DFT results

Compound, Space group, System, Method, Remark, Result, experimental value
Hf4ZrCN4, Imm2, -, r²SCAN, -, mean interatomic distance between carbon and its 6 nearest neighbouring atoms 2.269 angstrom, -
WGeSi(110), I4mm, thickness t = 9.2 Å, PBEsol, -, work function φ 4.4 eV, -
O'3-NaNiO2, C2/m, "(100) surface, 10.1 Å film", HSE06, doubtful: this k-mesh is coarse for a metal, EA 5.3 eV, -
Ga2AsI, Cm, -, rVV10, -, formation energy per atom -0.3 eV atom⁻¹, -
BiTaS2Se2, Cm, "ultrathin sheet, 2L", PBE+D3(BJ), doubtful, work function φ 5.6 eV, -
RhCo(010), Amm2, thickness t = 7.4 Å, r²SCAN, -, calculated energy band gap 0.0 eV, -
FeCoB2, Pmn21, "(100) surface, 9.0 Å film", PBE, -, magnetic moment 0.3 μB/atom, -
HfZr2TiN4, R3m, "neutral titanium monovacancy (V_Ti), supercell of 32 atoms", r²SCAN, -, average displacement of first-nearest-neighbor atoms away from the defect site 0.107 angstrom; maximum displacement of a host atom from its unrelaxed position 0.123 angstrom, -
hexagonal gallium(II) sulfide, -, "ultrathin sheet, 3L", PBE+D3, doubtful, electron band mass 0.20 m_0, -
Sn2Si3Ge5, I-4m2, "Al substituting for Si (site 2 of 2), 1 in 9", LDA, doubtful: it includes the strain energy of another functional's geometry, ΔE_sub 0.0 eV, -
2H-tin(IV) sulfide, P-3m1, "ultrathin sheet, 2L", optB88-vdW, -, calculated lowest direct band-gap energy E_dir 1.681 eV, "bulk SnS2 (CdI2 type, P-3m1): smallest direct gap = 2.88 eV (single crystal, forbidden direct transitions, optical absorption)"
Hg3Bi2S2Cl8, C2/m, -, rVV10, -, formation energy per atom -0.9 eV atom⁻¹, -
4H-silicon carbide, -, "silicon-site antimony (Sb_Si) (site 1 of 2), 1 in every 16 substituted", PBEsol, doubtful: it includes the strain energy of another functional's geometry, ΔE_sub 4.9 eV, -
Pt2Si, I4/mmm, "(101) surface, 9.8 Å film", WC, doubtful: it includes the strain energy of another functional's geometry, surface energy 1.5 J/m², -
Tl3Cl2I, P-6m2, "(11-20) surface, 6.9 Å film", PBE0@PBE, -, valence band maximum below the vacuum level 6.4 eV, -
CdNiSe2, R3m, -, PBEsol, -, magnetic moment 0.2 μB/atom, -
CdZnO2, P3m1, "oxygen-site nitrogen (N_O) (next to 4 Zn), 1 in every 16 substituted", PBEsol+D3, -, total magnetic moment per cell 0.943 μ_B; maximum atom-resolved spin moment 0.419 μ_B, -
Ru3IrO8, Pmmm, "ruthenium-site antimony (Sb_Ru) (site 1 of 3), 1 in every 6 substituted", PW91, -, density of states within about 0.4 eV of the Fermi energy 0.556 states/eV per atom, -
Pt2Mo-type VNi2, Immm, "(001) surface, 7.5 Å film", PBEsol, -, surface energy 3.1 J/m², -
Sc3AlN4, Pm-3m, -, LDA, -, mixing enthalpy with respect to Fm-3m ScN and Fm-3m AlN 121.3 meV/atom, -
Co2HfSi2, I4/mmm, "(100) surface, 3.7 Å film", MACE-MPA-0 (machine-learned potential), -, surface energy 2.4 J/m², -
h-TiAl2(100), -, thickness t = 5.9 Å, r²SCAN, -, density of states within about 0.2 eV of the Fermi energy 0.575 states/eV per atom, -
SnSi5C6, P3m1, "carbon-site nitrogen (N_C) (site 6 of 6), 1 in every 24 substituted", HSE06, -, calculated HOMO-LUMO energy gap ΔEHL 0.000 eV, -
Ge5Si3C2, Cm, "(010) surface, 7.3 Å film", LDA, doubtful: it includes the strain energy of another functional's geometry, surface energy 1.1 J/m², -